compound & space group & case & functional & result \\
\hline
Pb2HgSTe2 & I4/mmm & at 4.5 GPa & MS-PBEl & density of states within about 0.2 eV of the Fermi level 0.106 states/eV per atom \\
SnPt5Sb & P4/mmm, tetragonal & at a pressure of 3 GPa & DFT-PBEsol & density of states within about 0.2 eV of the Fermi level 0.424 states/eV per atom \\
MgSc2Ir & P4/mmm & - & DFT-PBEsol & density of states within about 0.2 eV of the Fermi level 0.616 states/eV per atom; mean Fermi velocity 3.914 10⁵ m/s \\
Ga2Cu3Pt2 & R3m, rhombohedral & +1.5% [0001] uniaxial strain & DFT-r2SCAN & density of states within about 0.2 eV of the Fermi level 0.382 states/eV per atom; energy relative to the unstrained cell 1.817 meV/atom; uniaxial stress, positive in tension 2.950 GPa \\